DFT results

| Formula | Symmetry | Method | Remark | Energy of mixing from CdSnAsSb and CdPbAsSb in the Cc structure [meV/atom] |
|---|---|---|---|---|
| PbSnCd$_{2}$As$_{2}$Sb$_{2}$ | P1 | hybrid DFT (HSE06) | doubtful: it includes the strain energy of another functional's geometry | 0.239 |